First-principles data

Compound	Case	Method	Si-O bond distance (bond to the leaving group) [Å]	Unsigned wavenumber of the imaginary mode [1/cm]	Bond-forming Si–O distance [Å]	Angle between the incoming and leaving groups at the reaction center [deg]
first transition state in the aqueous cleavage of the Si-O bond of SiF3-OHf(OH)3 (a cluster model of a silicate of Hf) by H3PO4	3 further explicit waters, etchant at 1 mol/L, associative path; at this point: Si-O forms	B3LYP-D4/C-PCM	1.580	63	2.418	84